crystal  case  method  remark  result
In-Ga-Zn oxide (amorphous, 5:1:3 metal atomic ratio)  O atom (bonded to 3 In and 1 Zn; 2.79 Å from the defect) at an O vacancy (charge +2; the missing O was bonded to 2 In and 2 Zn; nearest metals In at 2.1 Å, Zn at 2.4 Å, In at 2.5 Å, Zn at 2.7 Å and Zn at 2.9 Å)  HSE06 on r2SCAN geometries  such values missed their lab check; a learned potential made the glass; includes a lasting rearrangement of the glass; the sign means little, as η is near 1  ¹⁷O quadrupolar coupling constant C_Q 2.62 MHz
amorphous In-Ga-O with In:Ga = 2:1  O atom (bonded to 3 In and 1 Ga; 2.47 Å from the defect) at an O vacancy with one H 2.6 Å away (charge -1; as H on metal; the missing O was bonded to 2 In and 1 Ga; the metals nearest to the vacant site are In at 1.4 Å, In at 1.9 Å, Ga at 2.2 Å, In at 3.4 Å and In at 3.4 Å)  r2SCAN  such values missed their lab check; a learned potential made the glass; metals trap two of the electrons, and in HSE06 such forms are almost never as stable as charge +1; the sign means little, as η is near 1  ¹⁷O quadrupolar coupling constant C_Q 1.56 MHz; quadrupolar asymmetry 0.98
amorphous In-Zn oxide (In:Zn = 1:3)  O atom (bonded to 2 In and 2 Zn; 3.26 Å from the defect) at an O vacancy with one H 2.4 Å away (charge -1; as H on metal; the missing O was bonded to 1 In and 3 Zn; the metals nearest to the vacant site are In at 1.7 Å, Zn at 1.8 Å, Zn at 2.0 Å, Zn at 2.3 Å and In at 3.3 Å)  r2SCAN  such values missed their lab check; a learned potential made the glass; it may ionize in a larger cell; metals trap two of the electrons, and in HSE06 such forms are almost never as stable as charge +1  ¹⁷O quadrupolar coupling constant C_Q -2.18 MHz; quadrupolar asymmetry 0.80
amorphous In-Ga-O with In:Ga = 1:5  O atom (bonded to 2 In and 1 Ga at 1.80 to 2.14 Å), defect-free quenched configuration #5  r2SCAN  such values missed their lab check; a learned potential made the glass  ¹⁷O quadrupolar coupling constant C_Q 5.22 MHz; quadrupolar asymmetry 0.54
In-Ga-Zn oxide (amorphous, 10:1:1 metal atomic ratio)  O atom (bonded to 2 In and 2 Zn at 2.02 to 2.26 Å), defect-free quenched configuration #6  r2SCAN  such values missed their lab check; a learned potential made the glass; the sign means little, as η is near 1  ¹⁷O quadrupolar coupling constant C_Q -2.08 MHz; quadrupolar asymmetry 0.97
amorphous In-Ga-Zn oxide (In:Ga:Zn = 3:2:1)  O atom (bonded to 1 In, 1 Ga and 1 Zn at 1.84 to 2.13 Å), defect-free, quenched sample 5  HSE06 on r2SCAN geometries  such values missed their lab check; a learned potential made the glass  ¹⁷O quadrupolar coupling constant C_Q -4.70 MHz
amorphous Ga-Zn-O with Ga:Zn = 2:1  O atom (bonded to 2 Ga and 1 Zn; 3.14 Å from the defect) at interstitial H (charge -1; as a hydroxyl; nearest metals Ga at 2.4 Å, Ga at 2.6 Å, Ga at 2.9 Å, Zn at 3.0 Å and Ga at 3.1 Å)  r2SCAN  such values missed their lab check; a learned potential made the glass; metals trap two of the electrons  ¹⁷O quadrupolar coupling constant C_Q -2.81 MHz; quadrupolar asymmetry 0.78
In-Ga-Zn oxide (amorphous, 3:1:1 metal atomic ratio)  O atom (bonded to 3 In and 1 Zn; 3.21 Å from the defect) at interstitial H (charge -1; as a hydroxyl; nearest metals Zn at 2.6 Å, In at 2.9 Å, In at 2.9 Å, Ga at 3.0 Å and In at 3.1 Å)  HSE06 on r2SCAN geometries  such values missed their lab check; a learned potential made the glass; it may ionize in a larger cell; metals trap two of the electrons, and in HSE06 such forms are almost never as stable as charge +1  ¹⁷O quadrupolar coupling constant C_Q 1.70 MHz
amorphous Ga-Zn-O with Ga:Zn = 1:5  O atom (bonded to 4 Zn; 3.41 Å from the defect) at an O vacancy (charge 0; the missing O was bonded to 4 Zn; nearest metals Zn at 1.5 Å, Zn at 1.7 Å, Zn at 2.4 Å, Zn at 2.9 Å and Zn at 3.0 Å)  HSE06 on r2SCAN geometries  such values missed their lab check; a learned potential made the glass; includes a lasting rearrangement of the glass  ¹⁷O quadrupolar coupling constant C_Q 2.29 MHz
amorphous In-Zn oxide (In:Zn = 2:1)  O atom (bonded to 3 In and 1 Zn at 1.94 to 2.50 Å), defect-free, quenched sample 7  r2SCAN  such values missed their lab check; a learned potential made the glass  ¹⁷O quadrupolar coupling constant C_Q -2.36 MHz; quadrupolar asymmetry 0.58
non-crystalline InGaZnO₄ formed by cooling at 3 kelvin per picosecond  O atom (bonded to 1 In and 3 Zn at 1.89 to 2.21 Å), defect-free quenched configuration #6  HSE06 on r2SCAN geometries  such values missed their lab check; a learned potential made the glass  ¹⁷O quadrupolar coupling constant C_Q -1.76 MHz
amorphous Ga-Zn-O with Ga:Zn = 1:2  O atom (bonded to 1 Ga and 2 Zn; 3.01 Å from the defect) at an O vacancy (charge 0; the missing O was bonded to 1 Ga and 2 Zn; nearest metals Ga at 1.5 Å, Zn at 1.5 Å, Zn at 2.1 Å, Ga at 3.2 Å and Zn at 3.4 Å)  r2SCAN  such values missed their lab check; a learned potential made the glass  ¹⁷O quadrupolar coupling constant C_Q 3.79 MHz; quadrupolar asymmetry 0.60
In-Ga-Zn oxide (amorphous, 1:4:1 metal atomic ratio)  O atom (bonded to 3 Ga at 1.87 to 2.02 Å), defect-free quenched configuration #5  r2SCAN  such values missed their lab check; a learned potential made the glass  ¹⁷O quadrupolar coupling constant C_Q 5.06 MHz; quadrupolar asymmetry 0.57
In-Ga-Zn oxide (amorphous, 1:2:1 metal atomic ratio)  O atom (bonded to 1 In, 1 Ga and 2 Zn; 3.84 Å from the defect) at an O vacancy (charge +2; the missing O was bonded to 1 In and 2 Zn; nearest metals Zn at 2.0 Å, In at 2.0 Å, Zn at 2.1 Å, Ga at 3.5 Å and In at 3.7 Å)  LAK on r2SCAN geometries  such values missed their lab check; a learned potential made the glass; includes a lasting rearrangement of the glass  ¹⁷O quadrupolar coupling constant C_Q -1.06 MHz
amorphous In-Ga-Zn oxide (In:Ga:Zn = 4:1:1)  O atom (bonded to 4 In at 2.03 to 2.58 Å), defect-free, quenched sample 6  r2SCAN  such values missed their lab check; a learned potential made the glass  ¹⁷O quadrupolar coupling constant C_Q 2.15 MHz; quadrupolar asymmetry 0.49
amorphous In-Zn-O with In:Zn = 1:2  O atom (bonded to 1 In and 3 Zn; 2.76 Å from the defect) at an O vacancy holding one H (charge +1; as H on metal; the missing O was bonded to 2 In and 2 Zn; nearest metals Zn at 1.9 Å, In at 2.1 Å, In at 2.2 Å, Zn at 2.7 Å and Zn at 3.4 Å)  HSE06 on r2SCAN geometries  such values missed their lab check; a learned potential made the glass; includes a lasting rearrangement of the glass; the sign means little, as η is near 1  ¹⁷O quadrupolar coupling constant C_Q -1.60 MHz
amorphous In-Ga-Zn oxide (In:Ga:Zn = 1:3:6)  O atom (bonded to 2 In and 2 Zn; 3.35 Å from the defect) at interstitial H (charge -1; as a hydroxyl; nearest metals Zn at 2.3 Å, Zn at 2.3 Å, Zn at 2.6 Å, Zn at 2.7 Å and In at 2.8 Å)  r2SCAN  such values missed their lab check; a learned potential made the glass; metals trap two of the electrons, and in HSE06 such forms are almost never as stable as charge +1  ¹⁷O quadrupolar coupling constant C_Q -1.86 MHz; quadrupolar asymmetry 0.44
amorphous In-Ga-Zn oxide (In:Ga:Zn = 2:3:1)  O atom (bonded to 1 In, 1 Ga and 1 Zn at 1.84 to 2.13 Å), defect-free, quenched sample 3  HSE06 on r2SCAN geometries  such values missed their lab check; a learned potential made the glass  ¹⁷O quadrupolar coupling constant C_Q -3.78 MHz
amorphous In-Ga-O with In:Ga = 1:1  O atom (bonded to 3 Ga at 1.82 to 1.88 Å), defect-free quenched configuration #8  HSE06 on r2SCAN geometries  such values missed their lab check; a learned potential made the glass  ¹⁷O quadrupolar coupling constant C_Q 5.60 MHz
amorphous In-Zn oxide (In:Zn = 1:5)  O atom (bonded to 1 In and 3 Zn; 3.87 Å from the defect) at interstitial H (charge +1; as a hydroxyl; nearest metals In at 2.5 Å, Zn at 2.5 Å, Zn at 2.6 Å, Zn at 2.8 Å and Zn at 2.8 Å)  HSE06 on r2SCAN geometries  such values missed their lab check; a learned potential made the glass; includes a lasting rearrangement of the glass  ¹⁷O quadrupolar coupling constant C_Q 3.31 MHz
amorphous In-Zn-O with In:Zn = 5:1  O atom (bonded to 3 In and 1 Zn; 3.33 Å from the defect) at an O vacancy (charge +2; the missing O was bonded to 3 In; nearest metals In at 2.5 Å, In at 2.6 Å, In at 2.6 Å, In at 3.4 Å and In at 3.4 Å)  HSE06 on r2SCAN geometries  such values missed their lab check; a learned potential made the glass  ¹⁷O quadrupolar coupling constant C_Q -2.56 MHz
amorphous Ga-Zn-O with Ga:Zn = 1:1  O atom (bonded to 2 Ga and 1 Zn; 3.17 Å from the defect) at an O vacancy holding two H (charge 0; as two H on metals; the missing O was bonded to 2 Ga and 1 Zn; nearest metals Ga at 1.8 Å, Zn at 2.0 Å, Zn at 3.0 Å, Zn at 3.1 Å and Ga at 3.2 Å)  HSE06 on r2SCAN geometries  such values missed their lab check; a learned potential made the glass; includes a lasting rearrangement of the glass  ¹⁷O quadrupolar coupling constant C_Q 4.79 MHz
amorphous Ga-Zn-O with Ga:Zn = 5:1  O atom (bonded to 2 Ga and 1 Zn at 1.82 to 1.92 Å), defect-free quenched configuration #5  HSE06 on r2SCAN geometries  such values missed their lab check; a learned potential made the glass  ¹⁷O quadrupolar coupling constant C_Q 5.90 MHz
In-Ga-Zn oxide (amorphous, 2:1:2 metal atomic ratio)  O atom (bonded to 1 Ga and 2 Zn; to 1 In, 1 Ga and 2 Zn without the defect; 2.77 Å from the defect) at interstitial H (charge -1; as a hydroxyl; nearest metals Ga at 2.3 Å, Zn at 2.4 Å, In at 2.9 Å, Zn at 3.1 Å and In at 3.3 Å)  LAK on r2SCAN geometries  such values missed their lab check; a learned potential made the glass; the structure isn't a minimum in HSE06; metals trap two of the electrons, and in HSE06 such forms are almost never as stable as charge +1; includes a lasting rearrangement of the glass  ¹⁷O quadrupolar coupling constant C_Q 4.72 MHz
In-Ga-Zn oxide (amorphous, 1:1:2 metal atomic ratio)  O atom (bonded to 1 In, 1 Ga and 1 Zn at 1.82 to 2.02 Å), defect-free quenched configuration #7  HSE06 on r2SCAN geometries  such values missed their lab check; a learned potential made the glass  ¹⁷O quadrupolar coupling constant C_Q 5.72 MHz
In-Ga-Zn oxide (amorphous, 1:1:4 metal atomic ratio)  O atom (bonded to 2 Ga and 1 Zn; 3.00 Å from the defect) at interstitial H (charge -1; as a hydroxyl; nearest metals Zn at 2.3 Å, Zn at 2.5 Å, Zn at 2.5 Å, Zn at 2.6 Å and Zn at 2.9 Å)  r2SCAN  such values missed their lab check; a learned potential made the glass; metals trap two of the electrons, and in HSE06 such forms are almost never as stable as charge +1; includes a lasting rearrangement of the glass  ¹⁷O quadrupolar coupling constant C_Q 4.88 MHz; quadrupolar asymmetry 0.62
amorphous In-Ga-Zn oxide (In:Ga:Zn = 2:1:3)  O atom (bonded to 2 In, 1 Ga and 1 Zn; 3.24 Å from the defect) at interstitial H (charge -1; as a hydroxyl; nearest metals Zn at 2.4 Å, Ga at 2.5 Å, Ga at 2.5 Å, Ga at 2.6 Å and Zn at 3.3 Å)  r2SCAN  such values missed their lab check; a learned potential made the glass; metals trap two of the electrons, and in HSE06 such forms are almost never as stable as charge +1; includes a lasting rearrangement of the glass  ¹⁷O quadrupolar coupling constant C_Q -4.29 MHz; quadrupolar asymmetry 0.61